Computed values

r2SCAN predicts that rocksalt indium nitride (temperature: 300 K) has a force from third-order IFCs as % of that from second-order IFCs at classical thermal displacements of 16, a 4ph percentage of the scattering rate of heat-carrying modes of 9 and a percent of lattice heat conduction due to interband phonon tunneling of 2. r2SCAN gives rhombohedral ordered ZnSe0.8S0.2 (R3m) (temperature: 300 K) a force from third-order IFCs as % of that from second-order IFCs at classical thermal displacements of 22, a 4ph percentage of the scattering rate of heat-carrying modes of 14 and a percent of lattice heat conduction due to interband phonon tunneling of 1. r2SCAN gives monoclinic Eu2CN2Cl2 (C2/m) (temperature: 300 K) a force from third-order IFCs as % of that from second-order IFCs at classical thermal displacements of 18, a 4ph percentage of the scattering rate of heat-carrying modes of 10 and a percent of lattice heat conduction due to interband phonon tunneling of 3. r2SCAN+rVV10 gives monoclinic La4N2Te3 (C2/m) (temperature: 300 K) a force from third-order IFCs as % of that from second-order IFCs at classical thermal displacements of 15, a 4ph percentage of the scattering rate of heat-carrying modes of 9 and a percent of lattice heat conduction due to interband phonon tunneling of 5. r2SCAN gives rhombohedral calcium hafnate (R-3) (temperature: 600 K) a force from third-order IFCs as % of that from second-order IFCs at classical thermal displacements of 20, a 4ph percentage of the scattering rate of heat-carrying modes of 7 and a percent of lattice heat conduction due to interband phonon tunneling of 10. r2SCAN gives RuAl2 (I4/mmm) (at 300 K) a force from third-order IFCs as % of that from second-order IFCs at classical thermal displacements of 11, a 4ph percentage of the scattering rate of heat-carrying modes of 4 and a percent of lattice heat conduction due to interband phonon tunneling of 0.00. r2SCAN predicts that hexagonal gallium(III) sulfide (temperature: 300 K) has a force from third-order IFCs as % of that from second-order IFCs at classical thermal displacements of 17, a 4ph percentage of the scattering rate of heat-carrying modes of 9 and a percent of lattice heat conduction due to interband phonon tunneling of 3. r2SCAN predicts that NdPO4 (P21/c) (at 600 K) has a force from third-order IFCs as % of that from second-order IFCs at classical thermal displacements of 18, a 4ph percentage of the scattering rate of heat-carrying modes of 14 and a percent of lattice heat conduction due to interband phonon tunneling of 23. r2SCAN gives tetragonal BaLa2ZnS5 (barium lanthanum zinc sulfide) (I4/mcm) (temperature: 300 K) a force from third-order IFCs as % of that from second-order IFCs at classical thermal displacements of 18, a 4ph percentage of the scattering rate of heat-carrying modes of 10 and a percent of lattice heat conduction due to interband phonon tunneling of 18. r2SCAN gives Gd6WO12 (R-3) (at 300 K) a force from third-order IFCs as % of that from second-order IFCs at classical thermal displacements of 15, a 4ph percentage of the scattering rate of heat-carrying modes of 8 and a percent of lattice heat conduction due to interband phonon tunneling of 11. r2SCAN gives monoclinic AlInCu2Se2S2 (C2) (temperature: 300 K) a force from third-order IFCs as % of that from second-order IFCs at classical thermal displacements of 22, a 4ph percentage of the scattering rate of heat-carrying modes of 14 and a percent of lattice heat conduction due to interband phonon tunneling of 2. r2SCAN+rVV10 gives CrMoS4 (P-6m2) (at 300 K) a force from third-order IFCs as % of that from second-order IFCs at classical thermal displacements of 12, a 4ph percentage of the scattering rate of heat-carrying modes of 4 and a percent of lattice heat conduction due to interband phonon tunneling of 0.00. r2SCAN+rVV10 gives trigonal HfSeS (P3m1) (temperature: 300 K) a force from third-order IFCs as % of that from second-order IFCs at classical thermal displacements of 17, a 4ph percentage of the scattering rate of heat-carrying modes of 7 and a percent of lattice heat conduction due to interband phonon tunneling of 0.00. r2SCAN gives orthorhombic ZnAlCrS4 (zinc aluminum chromium sulfide) (Imma) (temperature: 300 K) a force from third-order IFCs as % of that from second-order IFCs at classical thermal displacements of 17, a 4ph percentage of the scattering rate of heat-carrying modes of 5 and a percent of lattice heat conduction due to interband phonon tunneling of 2. r2SCAN+rVV10 predicts that tetragonal BaGa2Te4 (barium gallium telluride) (P4/nbm) (temperature: 300 K) has a force from third-order IFCs as % of that from second-order IFCs at classical thermal displacements of 20, a 4ph percentage of the scattering rate of heat-carrying modes of 8 and a percent of lattice heat conduction due to interband phonon tunneling of 5. r2SCAN+rVV10 predicts that KCuS (Pnma) (at 300 K) has a force from third-order IFCs as % of that from second-order IFCs at classical thermal displacements of 25, a 4ph percentage of the scattering rate of heat-carrying modes of 21 and a percent of lattice heat conduction due to interband phonon tunneling of 9. r2SCAN+rVV10 gives rhombohedral CrGeSe3 (R-3) (temperature: 600 K) a force from third-order IFCs as % of that from second-order IFCs at classical thermal displacements of 23, a 4ph percentage of the scattering rate of heat-carrying modes of 7 and a percent of lattice heat conduction due to interband phonon tunneling of 2. r2SCAN gives Cu2HgSnS4 (Pmn21) (at 300 K) a force from third-order IFCs as % of that from second-order IFCs at classical thermal displacements of 25, a 4ph percentage of the scattering rate of heat-carrying modes of 24 and a percent of lattice heat conduction due to interband phonon tunneling of 6. r2SCAN+rVV10 gives orthorhombic ordered Mg0.5Cd0.5Te (Amm2) (temperature: 300 K) a force from third-order IFCs as % of that from second-order IFCs at classical thermal displacements of 23, a 4ph percentage of the scattering rate of heat-carrying modes of 20 and a percent of lattice heat conduction due to interband phonon tunneling of 2. r2SCAN+U gives rhombohedral TiFe3Bi3BaO12 (R3) (temperature: 300 K) a force from third-order IFCs as % of that from second-order IFCs at classical thermal displacements of 15, a 4ph percentage of the scattering rate of heat-carrying modes of 26 and a percent of lattice heat conduction due to interband phonon tunneling of 33. r2SCAN gives orthorhombic-I hafnium oxide (Pbca) (temperature: 300 K) a force from third-order IFCs as % of that from second-order IFCs at classical thermal displacements of 12, a 4ph percentage of the scattering rate of heat-carrying modes of 3 and a percent of lattice heat conduction due to interband phonon tunneling of 4. r2SCAN gives collinsite (Ca2Mg(PO4)2·2H2O) (temperature: 300 K) a force from third-order IFCs as % of that from second-order IFCs at classical thermal displacements of 16, a 4ph percentage of the scattering rate of heat-carrying modes of 11 and a percent of lattice heat conduction due to interband phonon tunneling of 10. r2SCAN gives perovskite zinc metagermanate (Pnma) (temperature: 600 K) a force from third-order IFCs as % of that from second-order IFCs at classical thermal displacements of 19, a 4ph percentage of the scattering rate of heat-carrying modes of 24 and a percent of lattice heat conduction due to interband phonon tunneling of 29. r2SCAN+rVV10 gives trigonal Gd2GeCl2 (P-3m1) (temperature: 300 K) a force from third-order IFCs as % of that from second-order IFCs at classical thermal displacements of 21, a 4ph percentage of the scattering rate of heat-carrying modes of 6 and a percent of lattice heat conduction due to interband phonon tunneling of 1. r2SCAN gives rhombohedral TaLiTeO6 (R3) (temperature: 600 K) a force from third-order IFCs as % of that from second-order IFCs at classical thermal displacements of 20, a 4ph percentage of the scattering rate of heat-carrying modes of 12 and a percent of lattice heat conduction due to interband phonon tunneling of 10. r2SCAN predicts that Al2SiS (I-42d) (at 300 K) has a force from third-order IFCs as % of that from second-order IFCs at classical thermal displacements of 17, a 4ph percentage of the scattering rate of heat-carrying modes of 8 and a percent of lattice heat conduction due to interband phonon tunneling of 1. r2SCAN+rVV10 gives In2AlAs3 (I-4m2) (at 600 K) a force from third-order IFCs as % of that from second-order IFCs at classical thermal displacements of 24, a 4ph percentage of the scattering rate of heat-carrying modes of 24 and a percent of lattice heat conduction due to interband phonon tunneling of 2. r2SCAN+rVV10 predicts that triclinic InSe3 (indium selenide) (P1) (temperature: 300 K) has a force from third-order IFCs as % of that from second-order IFCs at classical thermal displacements of 20, a 4ph percentage of the scattering rate of heat-carrying modes of 12 and a percent of lattice heat conduction due to interband phonon tunneling of 5. r2SCAN predicts that orthorhombic MgZnZrO4 (magnesium zinc zirconium oxide) (Imma) (temperature: 600 K) has a force from third-order IFCs as % of that from second-order IFCs at classical thermal displacements of 24, a 4ph percentage of the scattering rate of heat-carrying modes of 10 and a percent of lattice heat conduction due to interband phonon tunneling of 13. r2SCAN+rVV10 gives orthorhombic BaCaMgSb2 (barium calcium magnesium antimonide) (Cmc21) (temperature: 300 K) a force from third-order IFCs as % of that from second-order IFCs at classical thermal displacements of 18, a 4ph percentage of the scattering rate of heat-carrying modes of 9 and a percent of lattice heat conduction due to interband phonon tunneling of 4. r2SCAN gives monoclinic tantalum pentoxide (C2/m) (temperature: 600 K) a force from third-order IFCs as % of that from second-order IFCs at classical thermal displacements of 19, a 4ph percentage of the scattering rate of heat-carrying modes of 18 and a percent of lattice heat conduction due to interband phonon tunneling of 13. r2SCAN+rVV10 gives Ba6AsP3 (R3) (at 300 K) a force from third-order IFCs as % of that from second-order IFCs at classical thermal displacements of 21, a 4ph percentage of the scattering rate of heat-carrying modes of 5 and a percent of lattice heat conduction due to interband phonon tunneling of 12.